Calculated properties

Within HISS, a V_O+NH defect near the interface of a-HfO2 on single-layer WS2 (depth in a-HfO2 = 1.1 Å, relative to interface 1) (remark: one site in one model; a metastable level in HSE06; the same calculation in HSE06 missed its lab check) is found to have a trap level E_t(+1/0) measured from E_V of the WS2 monolayer of 0.55 eV.